DFT results

At the PBEsol level, Zn3In2Se6 (R3) (+2.25% uniaxial strain along [11-20]) shows a volume of 25.3 Å^3/atom.
According to PET-OMat-S (machine-learned potential), tetragonal ZnAuNi$_2$ (I4/mmm, #139) (-0.75% equibiaxial strain in (001)) has a volume of 13.2 Å^3/atom.
At the PBEsol level, CoN (Fm-3m) shows a volume of 7.7 Å^3/atom.
According to r2SCAN, Ti3Ta7 (C2/m) has a volume of 17.8 Å^3/atom.